Simulation summary

According to AM05, monoclinic MnFeCo3PtNi2 (space group P2/m) has a density of states within about 0.4 eV of the Fermi energy of 1.187 states/eV per atom, a spin polarisation near the Fermi level of -30.91 % and a maximum local spin moment of 3.202 μ_B.

According to HISS, Al substituting for Ga in CaPtPdGa2 (space group I-4m2) (1 in 10) has a density of states within about 0.4 eV of the Fermi energy of 0.397 states/eV per atom.

At the PBEsol level, orthorhombic Co5Ni3B4 (space group Amm2) shows a density of states within about 0.4 eV of the Fermi energy of 0.966 states/eV per atom, a spin polarisation near the Fermi level of -35.23 % and a maximum local spin moment of 0.912 μ_B.

According to PBEsol+U, cubic Sr2UCoO6 (space group Fm-3m) (remark: doubtful) has a density of states within about 0.4 eV of the Fermi energy of 0.422 states/eV per atom and a spin polarisation near the Fermi level of -72.40 %.

At the HSE06 level, As_{Si} (5-fold site) in tetragonal SrCuSi3 (space group I4mm) (1 in 27) shows a density of states within about 0.4 eV of the Fermi energy of 0.194 states/eV per atom.

At the r2SCAN level, orthorhombic Ta3NbPt8 (space group Immm) shows a density of states within about 0.4 eV of the Fermi energy of 0.377 states/eV per atom.

According to rev-vdW-DF2, Co_{Ni} (site 3 of 5) in rhombohedral FePtNi5 (space group R3m) (20% Co) has a density of states within about 0.4 eV of the Fermi energy of 1.248 states/eV per atom, a spin polarisation near the Fermi level of -54.96 %, a total magnetic moment per cell of 7.014 μ_B and a maximum local spin moment of 2.527 μ_B.

According to r2SCAN, hcp Ru (space group P63/mmc) (under +1.6% of biaxial strain in the (0001) plane) has a density of states within about 0.4 eV of the Fermi energy of 0.812 states/eV per atom.

At the HSE06 level, Mg_{Sc} in trigonal CaScPt2Ga2 (space group P-3m1) (1 in 6) shows a density of states within about 0.4 eV of the Fermi energy of 0.441 states/eV per atom.

At the LDA level, Mg3Cu2Zn2P4 (space group P-3m1) shows a density of states within about 0.4 eV of the Fermi energy of 0.076 states/eV per atom.

According to r2SCAN, Ni_{Fe} (site 2 of 4) in monoclinic Y3TiFe8 (space group Cm) (1 in 24) (remark: doubtful) has a density of states within about 0.4 eV of the Fermi energy of 0.575 states/eV per atom, a spin polarisation near the Fermi level of -43.65 %, a total magnetic moment per cell of 41.42 μ_B and a maximum local spin moment of 2.668 μ_B.

According to r2SCAN+SOC, monoclinic Mg5Sn2 (space group C2/c) has a density of states within about 0.4 eV of the Fermi energy of 0.354 states/eV per atom.